compound & symmetry & functional & net magnetic moment [μB per atom] \\
\hline
Ta2AlCo5 & C222 & LAK & 0.52 \\
PtV$_3$S$_3$Se$_5$ & P3m1 & LDA & 0.22 \\